Computed values

* TiSi2 (Cmcm), rearranged defect that replaces one Ti with B: GGA-PBEsol (remark: not checked against measurements) formation energy relative to the most stable B site in the extreme Ti-rich limit, where a native defect has zero formation energy 4.09 eV, formation energy relative to the most stable B site in the extreme Si-rich limit, where a native defect has zero formation energy 0.31 eV, relative formation energy of B (most stable site = 0) at chemical potentials midway between the two limits 2.20 eV